Computed values

* K2SCl4Br2 (space group I4/m), (101) surface plane, slab thickness = 17.0 Å: HSEsol calculated smallest direct gap 2.672 eV
* HfTi2SiO8 (space group Imm2): HSE06 calculated smallest direct gap 3.442 eV
* Cs2ZrCl4Br2 (space group C2/m), (001) surface plane, slab thickness = 12.2 Å: HSEsol calculated smallest direct gap 4.524 eV
* hafnium zirconate (HfZrO4) (space group Pc): PBE0@PBE calculated smallest direct gap 6.967 eV